At the LDA level, Cu<sub>5</sub>CoS<sub>8</sub> in R-3m shows a density of states within about 0.4 eV of the Fermi level of 0.755 states/eV per atom.

At the optB88-vdW level, Ga substituting for Si in tetragonal WSi2 in I4/mmm (1 in 18) shows a density of states within about 0.4 eV of the Fermi level of 0.170 states/eV per atom.